Simulation summary

When Mo10 Ta2 Ti3 W1 (No. 47) is calculated with HISS (remark: doubtful: it includes the strain energy of another functional's geometry), the energy of mixing ΔE<sub>mix</sub> (reference states: TaW<sub>2</sub>Mo<sub>5</sub> and TaTi<sub>2</sub>Mo<sub>5</sub>, both in space group P42/mmc) is -27.20 meV/atom. We ran HSE06 on TaTiWMo5 (P42/mmc) (remark: doubtful: it includes the strain energy of another functional's geometry) and found that its energy of mixing ΔE<sub>mix</sub> (reference states: TaW<sub>2</sub>Mo<sub>5</sub> and TaTi<sub>2</sub>Mo<sub>5</sub>, both in space group P42/mmc) is -40.77 meV/atom.